Computed values

alpha-GaAsO₄, gap: G0W0 by G0W0 from r2SCAN => theoretical E_g^dir (G0W0, no excitonic effects) 6.73 eV